Simulation summary

MgPbP2O8 (space group C2/m), on the lattice of MgSnP2O8 | r2SCAN | nearest-neighbor distance averaged over all atoms: 1.612 Å | average of the 6 shortest interatomic distances from the Pb site: 2.161 Å
SiBr4 (space group I-42m), at 2 GPa | rVV10 | computed min. direct gap: 3.495 eV
Ca2PdPtGa4Sn2 (space group Amm2) | HSE06 | speed of sound (shear waves, polycrystal): 1.971 km/s | Debye temperature ΘD from the average sound velocity: 237.5 K
Heusler MnCo2Si (space group Fm-3m), +4.5% biaxial strain in the (110) plane, other dimensions held | HSE06 | density of electronic states g(E) within roughly 0.2 eV on either side of the Fermi level: 0.496 states/eV per atom | spin polarisation in the vicinity of the Fermi level: -34.16 % | max. atomic spin moment ms: 3.673 μB | energy relative to the unstrained structure: 54.69 meV/atom | average in-plane normal stress (+ tensile, − compressive): 13.12 GPa; vs experiment: unstrained MnCo2Si (L21, Fm-3m): ordered moment = 3.6 μB (for Mn)
Sc2InAl2N5 (space group R-3m) | PET-OMAD-S (machine-learned potential) | modulus of rigidity (Hill average): 145.5 GPa | VRH Young's modulus: 355.6 GPa | elastic stiffness constant C11: 431.8 GPa | elastic stiffness constant C12: 132.2 GPa | elastic stiffness constant C13: 85.29 GPa | elastic stiffness constant C33: 452.0 GPa
Cs3Ag2Cl (space group P4/mmm) | SevenNet-l3i5 (machine-learned potential) | bulk elastic modulus: 11 GPa
CdHgZn4S4Se2 (space group Cm) | PBEsol | electron band mass: 0.10 mₑ
Cd2PCl2 (space group C2/m) | MS0 (remark: doubtful) | direction-averaged hole mass mh (harmonic mean): 1.007 mₑ
NaSr2InI2Br4 (space group P1), at 0.5 GPa | LDA | computed VBM–CBM gap: 3.05 eV
Sr2PdPtBi2 (space group Pc) | SOGGA | density of electronic states g(E) within roughly 0.4 eV on either side of the Fermi level: 0.441 states/eV per atom
CaMgC4 (space group Cmmm) | r2SCAN | max. Γ phonon freq. (computed cell): 1989 cm^-1
SrAu2SiS3Se (space group P1) | HSE06 | speed of sound (shear waves, polycrystal): 1.255 km/s | Debye temperature ΘD from the average sound velocity: 141.8 K
CaLaCeZn (space group I4/mmm) | HSE06 (remark: doubtful: it relaxed to a cell whose proportions differ from the given one's by over 8%) | density of electronic states g(E) within roughly 0.2 eV on either side of the Fermi level: 0.628 states/eV per atom | spin polarisation in the vicinity of the Fermi level: 11.03 % | max. atomic spin moment ms: 1.020 μB
Mg3N2 (space group P63/mmc) | LDA | lowest zone-center optical phonon frequency (negative if imaginary): 140.1 cm^-1
MgCdPb2As4 (space group I-4), keeping the MgCdPb2P4 lattice | r2SCAN | lowest zone-center optical phonon frequency (negative if imaginary): 22.72 cm^-1
K2V2Br5Cl (space group Amm2), on the lattice of Rb2V2Br5Cl | vdW-DF2 | magnetic moment: 0.60 μB per atom